Calculated properties

[r2SCAN+rVV10] low-cristobalite SiO2(101) with 4.9 OCH3 per square nanometre, etch step (*O)3Si(OCH3) + H2O(g) → (*O)2Si(OCH3)(OH) + *OH (H2O breaking the Si-O back bond), 1.63 nm² slab model (remark: charges from the smooth valence density): QTAIM charge of the reacting Si atom in the transition state = 3.24 e, QTAIM charge of the reacting H atom in the transition state = 0.66 e